Computed values

Ga2Te3 (space group Cc) by an optimally tuned hybrid (PBE-based, with a spin-orbit correction) → computed difference between the minimum direct gap and the fundamental gap with the optimally tuned hybrid functional 0.17 eV
orthorhombic ZrSnO4 (space group Cmmm) by an optimally tuned hybrid (PBE-based, with a spin-orbit correction) → computed difference between the minimum direct gap and the fundamental gap with the optimally tuned hybrid functional 0.00 eV